Simulation summary

ωB97X-D3(BJ) gives Ta(CH3O)5 + HCl → Ta(CH3O)4Cl + CH3OH (gas-phase protonolysis) a new Ta–Cl bond length in the first product of 2.39 Å, a Mayer bond order (MBO) of the newly formed Ta–Cl bond in the first product of 0.93, a partial atomic charge (Hirshfeld) on Ta in product 1 of 0.82 e, a r_H–O (new bond in product 2) of 0.96 Å and a Mayer bond order of the second product's new hydrogen–oxygen bond of 0.98. ωB97X-D3(BJ) predicts that the transition state for the gas-phase protolysis reaction Ta(CH3)3ClF + HF → Ta(CH3)3F2 + HCl (singlet path) has a d(Ta–Cl) of the breaking bond of 2.70 Å, a Mayer bond order of the breaking Ta–Cl bond of 0.51, a d(H–F) of the breaking bond of 1.13 Å, a Mayer bond order of the breaking H–F bond of 0.47, a length of the developing tantalum–fluorine bond of 2.16 Å and a Mayer bond order between the bond-forming Ta and F atoms of 0.48.